Computed values

Task: estimate the GGA-PBEsol result for hcp gold (space group P6$_{3}$/mmc, no. 194).
Answer: average DOS within approximately ±0.2 eV of the Fermi level 0.298 states/eV per atom and ⟨v$_{F}$⟩ 12.91 10⁵ m/s

Task: estimate the r²SCAN result for NaO$_{2}$SV (space group P4/mmm, no. 123) (on the lattice of NaTaO2S) (remark: doubtful).
Answer: average DOS within approximately ±0.2 eV of the Fermi level 0.111 states/eV per atom

Q: What does DFT-LDA give for a freestanding sheet of TiMoTe$_{4}$ (titanium molybdenum telluride)?
A: The average DOS within approximately ±0.2 eV of the Fermi level is 0.669 states/eV per atom.

Q: What does DFT-LDA give for Ru$_{7}$Pt$_{3}$ intermetallic (space group Amm2, no. 38)?
A: The average DOS within approximately ±0.2 eV of the Fermi level is 1.015 states/eV per atom.